KCdAs in P4/nmm was studied in r2SCAN, where its energy of the cheapest swap of two unlike atoms equals 2.69 eV.
AlBCu2Se4 in I-4, No. 82 was studied in r2SCAN, where its energy of the cheapest swap of two unlike atoms equals 0.32 eV.